Simulation summary

According to optB88-vdW, HfMoS3Te in P3m1 has an electronic density of states near the Fermi level (within about 0.2 eV) of 0.241 states/eV per atom.
According to LDA, CoNiSi2 in P21, monoclinic (uniaxial strain ε = -1% along [001]) has an electronic density of states near the Fermi level (within about 0.2 eV) of 0.392 states/eV per atom, an energy relative to the unstrained structure of 0.812 meV per atom and a uniaxial stress (+ tensile, − compressive) of -2.451 GPa.
Experimentally, Nb2SnC (P63/mmc) has a Young's modulus of 216 GPa (211 MAX phase). According to PBEsol, niobium tin carbide MAX phase has an electronic density of states near the Fermi level (within about 0.2 eV) of 0.437 states/eV per atom, a Hill shear modulus of 91.74 GPa, an aggregate Young's modulus Y (VRH) of 234.7 GPa, a C11 of 282.5 GPa, a C12 of 103.2 GPa and a C13 of 136.4 GPa.
According to PBEsol, Fe2O6SrZr in Imm2, orthorhombic ((001) plane strained biaxially by +0.5%) has an electronic density of states near the Fermi level (within about 0.2 eV) of 0.534 states/eV per atom, a spin polarisation in the vicinity of the Fermi level of -75.34 %, a highest spin magnetic moment among all atomic sites of 2.616 Bohr magnetons, an energy relative to the unstrained structure of 0.320 meV per atom and a direction-averaged in-plane stress σ_ip (positive for tension) of 1.228 GPa.
At the PBE level, δ-Ni3Sb (uniaxial strain ε = -2% along [001]) shows an electronic density of states near the Fermi level (within about 0.2 eV) of 0.779 states/eV per atom, an energy relative to the unstrained structure of 2.459 meV per atom and a uniaxial stress (+ tensile, − compressive) of -2.719 GPa.
According to rev-vdW-DF2, NbPtS2Se2 in P-6m2, hexagonal has an electronic density of states near the Fermi level (within about 0.2 eV) of 0.697 states/eV per atom.
According to revTPSS, Al2Mo3Nb3 in Pmm2, orthorhombic (uniaxial strain ε = +0.8% along [100]) has an electronic density of states near the Fermi level (within about 0.2 eV) of 0.924 states/eV per atom.
According to LDA, Zn3P2 in Pn-3m (at 12 GPa) has an electronic density of states near the Fermi level (within about 0.2 eV) of 0.129 states/eV per atom.